Calculated properties

Compound & Symmetry & System & Theory & Result \\
\hline
Bi2GeSe4 & R-3m & n-type conduction & HSE06 with spin–orbit coupling & thermopower at 300 K for a doping level of 1e+18 cm⁻³ -273 μV/K; thermopower at 300 K for a doping level of 1e+19 cm⁻³ -115 μV/K; thermopower at 300 K for a doping level of 1e+20 cm⁻³ -45 μV/K \\
BaPtO2 & Cmcm & holes & HSE06 with spin–orbit coupling & thermopower at 300 K for a doping level of 1e+18 cm⁻³ 702 μV/K; thermopower at 300 K for a doping level of 1e+19 cm⁻³ 504 μV/K; thermopower at 300 K for a doping level of 1e+20 cm⁻³ 306 μV/K; thermopower at 300 K for a doping level of 1e+21 cm⁻³ 106 μV/K \\